Within HSE06 ΔSCF on r2SCAN+rVV10 geometries, a surface Mg atom (bonded to 3 O, and to F of the adsorbate; 0.6 Å above the adsorbate-free surface's top heavy atom) beside reacted XeF2 (split into Xe (with no bond to the surface) and 2 × F (on Mg)) on bare (100) face of MgO (0.71 nm⁻² coverage) (remark: its lab check passed, but had no case like this; its calibration, in a metal, may not carry over; other products may be lower) is found to have a Mg 2p3/2 binding energy (referenced to the vacuum level of the adsorbate-free surface, calibrated to one measured line) of 54.48 eV.